| Crystal | Symmetry | Functional | Remark | Result |
|---|---|---|---|---|
| Rb2SrOs2O7 | I4/mmm | r2SCAN meta-GGA | - | average spin moment per Os atom including induced moments 2.42 Bohr magnetons |
| BiCrO4 | #65 | r²SCAN+U | - | average spin moment per Cr atom including induced moments 3 Bohr magnetons |
| Cr6AlSi | #200 | r2SCAN meta-GGA | With all its spins parallel, the crystal lies 41 meV per spin above this order in r2SCAN, which is far less than in the model. So its spins don't follow the model, and none of these values can be relied on | average spin moment per Cr atom including induced moments 1.82 Bohr magnetons |
| Co(C2H8N2)(C2O4) | #2 | r²SCAN+rVV10 | - | average spin moment per Co atom including induced moments 3 Bohr magnetons |
| Na3Li3MnI8 | #166 | r²SCAN+U+rVV10 | - | average spin moment per Mn atom including induced moments 5 Bohr magnetons |
| GdScCCl2 | #156 | r²SCAN+rVV10 | - | average spin moment per Gd atom including induced moments 7 Bohr magnetons |
| ScNi4Ag | #216 | r2SCAN meta-GGA | - | average spin moment per Ni atom including induced moments 0.32 Bohr magnetons |
| KGdSeS | #160 | r²SCAN+rVV10 | - | average spin moment per Gd atom including induced moments 7 Bohr magnetons |
| manganese phosphorus trisulfide | #12 | r2SCAN meta-GGA | - | average spin moment per Mn atom including induced moments 4.94 Bohr magnetons |
| WMn4Ru | #216 | r2SCAN meta-GGA | - | average spin moment per Mn atom including induced moments 2.01 Bohr magnetons |
| Rb4SrMn3F12 | #229 | r²SCAN+U | - | average spin moment per Mn atom including induced moments 5 Bohr magnetons |
| VRhSi | Pnma | r2SCAN meta-GGA | - | average spin moment per V atom including induced moments 2.01 Bohr magnetons |